{"formula": "scandium sesquitelluride", "sg": "C2/c", "case": "(010) face, film thickness 18.3 Å", "xc": "N12", "electron affinity [eV]": 4.26}